Computed values

| Compound | Symmetry | System | Method | Remark | Result |
|---|---|---|---|---|---|
| CsNS3 | R3m | - | MS-B86bl | doubtful: it includes the strain energy of another functional's geometry | heat of formation 0.05 eV per atom |
| Ta-Nb-V-Al compound TaNb$_3$V$_4$Al$_4$ | Pmm2, orthorhombic | - | optB86b-vdW | doubtful: it includes the strain energy of another functional's geometry | formation energy referenced to the Imma phases of TaVAl and NbVAl 0.782 meV per atom |
| Rh-Au-Zn compound Rh$_3$AuZn$_2$ | P4/mmm, tetragonal | - | HISS | - | density of states within about 0.4 eV of the Fermi energy 0.478 states/eV per atom |
| CsO4Br | F-43m | on the lattice of CsO4Cl | HSE06 | - | calculated bandgap energy 5.67 eV |
| SnAsSe | Pnna, orthorhombic | - | r²SCAN+D3(BJ) | - | heat of formation -0.24 eV per atom |
| InGa3As4 | R3m | - | CAM-B3LYP | - | average volume per atom 24.2 Å^3/atom |
| 4H-Ge | P6$_3$/mmc, hexagonal | - | QSGW | doubtful | calculated lowest direct bandgap 0.860 eV |
| CsRbSr$_2$P$_2$ (cesium rubidium strontium phosphide) | P4mm, tetragonal | - | r2SCAN | - | heat of formation -0.89 eV per atom |
| Ga$_5$PAs$_4$ | I$\bar{4}$, tetragonal | - | PET-OMAD-S (machine-learned potential) | - | K$_0$ 66 GPa |
| Ba$_2$LaNbO$_6$ (barium lanthanum niobium oxide) | C2/m, monoclinic | uniaxial strain ∥ [100]: +2%, transverse dimensions constant | LC-ωPBE | - | calculated lowest direct bandgap 10.08 eV; ΔE vs. the undeformed cell 4.277 meV per atom; uniaxial normal stress (compression negative) 4.174 GPa |
| Ti-Co-Ni compound Ti$_4$Co$_7$Ni | P2/m, monoclinic | - | CHGNet 0.3.0 (machine-learned potential) | - | average volume per atom 12.2 Å^3/atom |
| PF$_5$ | P6$_3$/mmc, hexagonal | - | PET-MAD-S 1.6+D3(BJ) (machine-learned potential) | - | average volume per atom 12.6 Å^3/atom |
| KNaTeCl$_6$ | P312, trigonal | - | r²SCAN+D3(BJ)-ATM | - | heat of formation -1.43 eV per atom |
| Ga3AlP4 | Pm | - | PBEsol | - | heat of formation -0.44 eV per atom |
| SrPtO$_3$ (strontium platinum oxide) | Imma, orthorhombic | (100)-plane biaxial strain: +2% | MACE-MPA-0 (machine-learned potential) | - | ΔE vs. the undeformed cell 7.795 meV per atom; average in-plane normal stress (+ tensile, − compressive) 4.694 GPa |
| Cs$_2$KMoBrF$_5$ | I4mm, tetragonal | (001)-plane biaxial strain: -3% | HSE06 | - | ε$_{zz}$ (z normal to the (001) plane) 7.748 % |